Calculated properties

At the HSE06+D3(BJ) level, Ga2AlInTeSeS2 (space group Cm) (remark: doubtful: it includes the strain energy of another functional's geometry) shows a formation energy referenced to the P3m1 phases of Ga2AlInSe2S2 and Ga2AlInTe2S2 of 2.315 meV per atom.